DFT results

formula	symmetry	method	minimum first-shell coordination distance d_min of Pb [Å]	largest Pb–ligand distance in the first coordination shell [Å]
Ge3 O8 Pb1	C2/m, #12	DFT-r2SCAN	2.116	2.142